Computed values

Task: estimate the LDA result for orthorhombic GeS₂Sc₂Te₂ (space group Pmm2).
Answer: computed energy gap 0.00 eV